Simulation summary

When AuAgAs₂Te₂ [P2₁/c] (temperature: 600, bands: hse06, carriers: holes, doping: 19) is calculated with r2SCAN's bands fitted to HSE06's (with spin-orbit coupling), the input bandgap (HSE06+SOC) is 0.82 eV.